Simulation summary

| formula | space group | functional | enthalpy of formation [eV per atom] |
|---|---|---|---|
| Ta2BeB6 | P6mm | DFT-r2SCAN | -0.5 |
| LaTiO₂N (lanthanum titanium oxynitride) | No. 24 | DFT-HSE06 | -2.8 |
| B2 Ba1 Be2 O6 | No. 2 | DFT-r2SCAN | -2.9 |
| LaRu2Al2B | P4/mmm | DFT-PBE | -0.6 |